According to r²SCAN, BaSr3Ti4O12 in P4/mmm has a cell volume per atom of 12.1 A^3/atom. At the r²SCAN level, Y$_{2}$PtGe in Amm2, #38 shows a cell volume per atom of 22.7 A^3/atom. According to r2SCANh, CdZnGe$_{2}$P$_{4}$ in I$\bar{4}$, #82 has a cell volume per atom of 21.1 A^3/atom. According to r2SCAN+U, MgMoF$_{6}$ in R$\bar{3}$, #148 has a cell volume per atom of 13.3 A^3/atom.